First-principles data

According to DFT (r2SCAN), Sn substituting for Au at the Σ9 (221)[1-10] symmetric tilt grain boundary in fcc Au (one Sn atom per 0.51 nm² of boundary, pulled along its normal at 0 K with the lateral lattice held, 76-site bicrystal 5.8 Å across at its narrowest with boundaries 13 Å apart) (remark: not checked against measurements; too small to tell from the scatter between runs) has a gain in theoretical tensile strength over the clean boundary (negative if weakened) of -2.5 %.